| formula | symmetry | system | theory | remark | result |
|---|---|---|---|---|---|
| NiAgCu12Ge2 | Imm2 | -2.4% biaxial strain in the (001) plane | r2SCAN | - | cell volume per atom 11.9 Å3/atom |
| orthorhombic Tl₂PdF₃I | Amm2, no. 38 | - | PBEsol | - | electron effective mass m* 0.66 m₀ |
| Hf2TeOH2Br2 | Pm | - | G0W0+BSE | - | E_B of the lowest-lying direct exciton 0.347 eV; E_X (lowest bright state) 2.115 eV |
| tetragonal TaFe₂Al | P4/mmm, no. 123 | - | HSE06 | - | bulk modulus B 224 GPa |
| tetragonal AgAl₂S₄ | P-42m, no. 111 | (001) plane strained biaxially by +1.5% | optB88-vdW | - | cell volume per atom 22.7 Å3/atom |
| rhombohedral Ni₃AgCu₂In₂ | R3m, no. 160 | - | HSE06 | - | theoretical band gap 0.00 eV |
| orthorhombic MnZn₃Te₂Se₂ | Cmm2, no. 35 | - | HSE06 | not the ground state | cell volume per atom 26.9 Å3/atom |
| monoclinic Co₂Fe₄Ni₃ | C2/m, no. 12 | - | EAM (force field) | - | lowest Γ-point phonon frequency excluding acoustic modes (imaginary reported as negative) 86.86 1/cm |